First-principles data

## Ba₄SiGe₃O₁₂ (P1, no. 1)
DFT-r2SCAN results
hole effective mass (harmonic mean over directions): 3.901 mₑ

## In₂GeSiO₇ (Cm, no. 8)
revPBE results
remark: doubtful
hole effective mass (harmonic mean over directions): 2.485 mₑ

## Cd3ZnSe2Te2 (Cmm2)
DFT-PBEsol results
hole effective mass (harmonic mean over directions): 0.139 mₑ
arithmetic mean of the Voigt and Reuss shear moduli: 16.66 GPa
E_Hill: 44.85 GPa
ν (Hill average): 0.346
longitudinal sound speed in the polycrystalline material: 3.507 km s⁻¹
vt (polycrystal): 1.702 km s⁻¹

## In₃GaSe₃S (Pm, no. 6)
DFT (LDA) results
remark: doubtful: the gap is so narrow that the bands may be inverted
hole effective mass (harmonic mean over directions): 0.079 mₑ

## MgCdZn₂Te₄ (Cm, no. 8)
PBE+D3(BJ) results
hole effective mass (harmonic mean over directions): 0.206 mₑ

## MgSn2O3 (C2/m)
PBE+D3(BJ) results
remark: doubtful
hole effective mass (harmonic mean over directions): 0.621 mₑ

## ordered Sc₀.₈Al₀.₂N (Immm, no. 71)
DFT-PBE results
remark: doubtful: the gap is so narrow that the bands may be inverted
hole effective mass (harmonic mean over directions): 0.325 mₑ

## In₂GaAl₂As₅ (Cm, no. 8)
DFT (LDA) results
hole effective mass (harmonic mean over directions): 0.098 mₑ

## ZrNCl (R3̄m, no. 166)
r²SCAN+rVV10 results
hole effective mass (harmonic mean over directions): 0.956 mₑ

## AlF₃ (Pm3̄m, no. 221)
DFT-r2SCAN results
remark: doubtful
hole effective mass (harmonic mean over directions): 2.229 mₑ

## Cs₂Hg₂Sb₂Se₃S₃ (Cm, no. 8)
DFT (LDA) results
hole effective mass (harmonic mean over directions): 0.514 mₑ

## Hf₃Se₅S (P31m, no. 157)
revPBE results
hole effective mass (harmonic mean over directions): 0.303 mₑ